First-principles data

regular carbon-carbon bond close to the polar-face 4H-SiC/SiO2 interface in model 4, 1.1 Å into the 4H-SiC from interface 1, the Si face, (0001), of 4H-SiC against SiO2, at a site bonded to 1 C + 3 Si by DFT-r2SCAN (remark: one site in one model; the defect moves or rebonds away from this site; the same calculation in HSE06 missed its lab check) -> effective U for charge state +1 -1.96 eV, effective U for charge state 0 5.04 eV
O at an interstitial site in low-density amorphous InGaZnO4, ρ = 5.24 g cm⁻³, at a site where it rests at charge 0 as a peroxide ion, with O bonded to Ga at 1.99 Å, In at 2.21 Å, and O bonded to Zn at 2.07 Å, In at 2.25 Å, Zn at 2.29 Å by DFT-r2SCAN (remark: a learned potential made the glass; not checked against measurements, and a related check on crystals missed; a single hole may be bound too weakly; one site in one model; includes a lasting rearrangement of the glass; a lower form of another sort isn't counted; the holes would rather be in the valence band) -> correlation energy U -1.06 eV